Within r²SCAN, strontium lanthanum gallate (I4mm) is found to have an isochoric specific heat at 298 K of 0.403 J/(g K).
β-titanium tribromide was studied in r2SCAN+U+rVV10, where its rms displacement along one axis at 0 K (Ti) equals 0.050 Å and its rms displacement along one axis at 0 K (Br) equals 0.052 Å.
lead palladium oxide (Imma) was studied in r²SCAN, where its mean on site force constant (Pb) equals 133 N/m, its mean on site force constant (Pd) equals 307 N/m and its mean on site force constant (O) equals 184 N/m.
FeGa2Se4 (P-42m) (at 300 K) was studied in r²SCAN, where its median free path (heat carriers) equals 100 nm, its median speed (heat carriers) equals 2.1 km/s and its median lifetime (heat carriers) equals 46 ps.
Sr$_{2}$DyNbO$_{6}$ (P2$_{1}$/c) was studied in r²SCAN, where its rms displacement at 298 K (Sr, a) equals 0.087 Å, its rms displacement at 298 K (Sr, b) equals 0.089 Å, its rms displacement at 298 K (Sr, c) equals 0.088 Å, its rms displacement at 298 K (Dy, a) equals 0.063 Å, its rms displacement at 298 K (Dy, b) equals 0.062 Å and its rms displacement at 298 K (Dy, c) equals 0.064 Å.
Within r²SCAN, AgCuAl$_{2}$O$_{4}$ (P$\bar{6}$m2) is found to have a largest longitudinal e of 0.02 C/m², a largest longitudinal d of 0.1 pC/N, a largest shear d of 0.1 pC/N, a size of hydrostatic d of 0.0 pC/N, a largest longitudinal g of 0.7 mV m/N and a largest thickness coupling k2 of 0.0 %.
nickel was studied in GGA-PBEsol, where its electron phonon coupling lambda (carriers by spin, minority) equals 0.31 and its transport electron phonon coupling (carriers by spin, minority) equals 0.34.
PbTiO4 (I41md) was studied in HSE, where its electronic permittivity equals 5.81, its refractive index equals 2.41, its birefringence equals 0.221, its reflectance below the gap equals 0.171 and its electronic polarisability equals 10.7 Å³ per formula unit.